r2SCAN on HSE06 geometries run on monoclinic HfO2 (P21/c), Lu on Hf's site next to Ta on Hf's site, charge -1, spin 1/2, about C1 symmetry, nucleus: Hf with 7 O at 2.04 to 2.24 Å, 3.41 Å from the atom with the most spin finished: integrated spin magnetization in the atom's Voronoi volume = 0.011 electrons